transition-state theory on rev-vdW-DF2//r²SCAN+rVV10 gives the reaction SiCl4(g) → SiCl3* + Cl* (dissociative adsorption; the two halves go to the two atoms of one dimer) at whichever two nearby dimer atoms give the lowest path (bare Si and bare Si) on clean Si(001)-2×1 (2.36 nm² cell) (remark: r2SCAN+rVV10 missed its lab check on barriers) a log10(rate/s⁻¹) per free site from the gas at 1 Torr, 400 °C of 1.9, a log10(rate/s⁻¹) per free site from the gas at 1 Torr, 600 °C of 1.9, a log10(rate/s⁻¹) per free site from the gas at 1 Torr, 800 °C of 1.9, a log10(rate/s⁻¹) per free site from the gas at 1 Torr, 1000 °C of 1.9, a lg(k/s⁻¹), adsorbed state → TS, at 400 °C of 9.8 and a lg(k/s⁻¹), adsorbed state → TS, at 600 °C of 10.3. transition-state theory on r²SCAN+rVV10 predicts that the reaction O-Zr(C5H5)(NMe2)2* + NH2 → O-Zr(C5H5)(NMe2)(NMeCH2)* + NH3 (hydrogen abstraction by a radical; following O-H* + ZrCp(NMe2)3 → O-Zr(C5H5)(NMe2)2* + HNMe2; the grafted Zr is bonded to one O of the surface) on low-cristobalite SiO2(101) carrying 4.9 single (Q³) SiOH groups per 100 Å² (calculated in a cell of 1.63 square nanometers) (remark: not checked against measurements; depends by tenths of an eV on whether the radical is hydrogen-bonded; depends on whether the radical takes a hydrogen bond) has a log10(r/s⁻¹) per free site from the gas at 1 Torr and 300 °C of 4.9 and a log10(r/s⁻¹) per free site from the gas at 1 Torr and 400 °C of 4.7.